TaCo (Pnma) / HISS / computed bandgap energy 0.00 eV
CaCuBi (Pnma) / r2SCAN (remark: doubtful: it relaxed to a cell whose proportions differ from the given one's by over 8%) / formation energy from the elements -0.58 eV per atom
Mg4RuAg3 (P4/mmm) / r2SCAN / D(E) averaged from about 0.2 eV below to about 0.2 eV above EF 0.536 states/eV per atom / Hill shear modulus 36.64 GPa / VRH-averaged elastic modulus E 95.58 GPa / elastic stiffness constant C11 104.9 GPa / elastic stiffness constant C12 75.73 GPa / elastic stiffness constant C13 66.57 GPa
TaRhCoCd (I-4m2) / BEEF-vdW / D(E) averaged from about 0.2 eV below to about 0.2 eV above EF 0.471 states/eV per atom / mean carrier speed at the Fermi energy 4.209 10⁵ m/s